DFT results

TiVMoRh (P4mm); DFT (r2SCAN); V–Mo nearest-neighbor distance 2.58 Å; Ti–Rh nearest-neighbor distance 2.67 Å